First-principles data

r2SCAN run on CuTi5P2 (space group C2) finished: average volume per atom = 14.7 Å3/atom
r²SCAN+rVV10 run on Cu2KI3 (space group Cmc21) finished: mass per unit volume = 4.44 g/cm³, decomposition energy (negative if stable) = 75 meV atom⁻¹, cohesive energy (E_coh) = 2.88 eV atom⁻¹
r²SCAN+rVV10 run on NiBr2 (space group I41/amd) finished: E_f = -0.59 eV atom⁻¹; vs measured: NiBr2 (R-3m): formation enthalpy = -50.7 kcal/mol (298 K)
r2SCAN run on FeF3 (space group Cmmm) finished: maximum on-site magnetic moment = 3.98 μ_B, μ_0M_s = 0.00 T, energy advantage of parallel spin alignment over the best alternative arrangement = -162 meV per magnetic atom; vs measured: FeF3 (R-3c): saturation magnetisation = 0.004 T (300 K, weak net moment of antiferromagnet); FeF3 (pyrochlore, Fd-3m): ordered moment = 3.32 μB (for Fe, neutron diffraction)
r²SCAN+rVV10 run on TiThI6 (space group R-3) finished: E_f = -1.15 eV atom⁻¹
r²SCAN+rVV10 run on RhTeBr (space group P3m1) finished: mass per unit volume = 6.83 g/cm³, decomposition energy (negative if stable) = -33 meV atom⁻¹, cohesive energy (E_coh) = 3.80 eV atom⁻¹
r2SCAN run on NiCaSbH (space group Pnma) finished: computed Eg = 0.00 eV
r2SCAN run on PtEuSi2 (space group Cmcm) finished: compression modulus = 109 GPa
r2SCAN run on Co6YbGe6 (space group P6/mmm) finished: mass per unit volume = 9.32 g/cm³, decomposition energy (negative if stable) = 65 meV atom⁻¹, cohesive energy (E_coh) = 4.31 eV atom⁻¹, electronic DOS g(EF) = 0.63 per eV per atom
r2SCAN run on maricite NiNaPO4 finished: mass per unit volume = 4.02 g/cm³, decomposition energy (negative if stable) = 9 meV atom⁻¹, cohesive energy (E_coh) = 5.03 eV atom⁻¹
r²SCAN+U run on MnNaCl3 (space group P6322) finished: mass per unit volume = 2.80 g/cm³, decomposition energy (negative if stable) = 72 meV atom⁻¹; vs measured: MnNaCl3 (ilmenite type, R-3): density = 2.62 g/cm³ (293 K, immersion in toluene)
HSE06 run on VCaHO2 (space group P4/mmm) finished: computed Eg = 2.05 eV
DD-r²SCANH run on Li2Na2Si3O8 (space group I-4) finished: computed Eg = 8.75 eV
r2SCAN run on Tl5RhGd (space group P4/mmm) finished: compression modulus = 65 GPa
r2SCAN run on Ir2Sm3Si2 (space group Cmcm) finished: mass per unit volume = 10.16 g/cm³, decomposition energy (negative if stable) = -35 meV atom⁻¹, electronic DOS g(EF) = 0.43 per eV per atom
r2SCAN run on B2 BaTe finished: E_f = -1.95 eV atom⁻¹; vs measured: BaTe (NaCl type (B1), Fm-3m): formation enthalpy = -266 kJ/mol, or -1.38 eV/atom (298 K)
r²SCAN+rVV10 run on Cd4Ag2PtPd (space group P4mm) finished: mass per unit volume = 11.46 g/cm³, cohesive energy (E_coh) = 3.03 eV atom⁻¹, electronic DOS g(EF) = 0.277 per eV per atom
r2SCAN run on B2 GaCo (space group Pm-3m) finished: mass per unit volume = 9.17 g/cm³, cohesive energy (E_coh) = 3.97 eV atom⁻¹, electronic DOS g(EF) = 0.31 per eV per atom
r²SCAN+rVV10 run on BiSrNa (space group P-62m) finished: E_f = -0.92 eV atom⁻¹
r2SCAN run on MgCu2 (space group Fd-3m) finished: mass per unit volume = 5.97 g/cm³, cohesive energy (E_coh) = 3.29 eV atom⁻¹, electronic DOS g(EF) = 0.39 per eV per atom; vs measured: density = 5.76 g/cm³ (single crystal, 298 K)
r2SCAN run on BeLiN (space group P21/c) finished: compression modulus = 108 GPa
PBE run on VZrF6 (space group Fm-3m) finished: computed Eg = 1.18 eV
DD-RSH-CAM with spin-orbit coupling run on Cs2AgBiBr6 (space group Fm-3m) finished: computed Eg = 2.71 eV; vs measured: band gap = 1.95 eV (double perovskite, single crystal, indirect)
PBE run on TbFeSi (space group P4/nmm) (remark: 4f moments left out) finished: net magnetic moment μ = 0.00 μB/atom; vs measured: saturation moment per atom = 1.37 μB (PbFCl type)